Calculated properties

hydroxylated monoclinic ZrO2(-111) (4.5 bridging OH per nm²) with adsorbed NF3, adsorbed without dissociation, 0.75/nm² by ωB97M-V//r2SCAN+rVV10 (remark: not checked against measurements; at best metastable, as a reacted form is lower in r2SCAN+rVV10) => adsorption energy, defined as E(adsorbate/surface) − E(surface) − E(free adsorbate) -0.46 eV
TaN(10-11) surface reaction CH4* → CH3* + H* (ε phase, N-terminated slab) by harmonic transition-state theory on r2SCAN+rVV10//rev-vdW-DF2 (remark: the same calculation in rev-vdW-DF2 missed its lab check on barriers) => log10 k_fwd (s⁻¹) at 200 °C 10.2, log10 k_fwd (s⁻¹) at 300 °C 10.5, log10 k_fwd (s⁻¹) at 400 °C 10.8, lg(k_rev/s⁻¹) at 300 °C, site-normalised, unit coverages 2.5, log₁₀ of the surface reaction probability per collision from the gas phase at 300 °C -0.1